amorphous form of InGaZnO₄, Ga atom (neighbours O at 1.85, 1.85 and 1.90 Å; H at 1.60 Å; nearest metal Zn at 3.05 Å; 1.6 Å from the defect) at an O vacancy holding one H (charge +1; as H on metal; the missing O was bonded to 1 Ga and 2 Zn; nearest metals Ga at 1.7 Å, Zn at 2.2 Å, Zn at 2.3 Å, Ga at 3.2 Å and Ga at 3.4 Å) / HSE06 ΔSCF on r2SCAN geometries (remark: not checked against measurements; a learned potential made the glass; without the cell's charged background, about 0.2 eV higher per unit of positive charge) / Ga 2p XPS binding energy shift vs. the mean over Ga atoms in the defect-free film: 0.06 eV